Simulation summary

Crystal; Symmetry; Method; Bulk elastic modulus [GPa]
FeRhPt4; P2/m, no. 10; r²SCAN; 245